Calculated properties

Q: What does EV93 give for the (110) MgScZr surface (space group I4mm) (11.3 Å slab)?
A: The work function is 3.13 eV.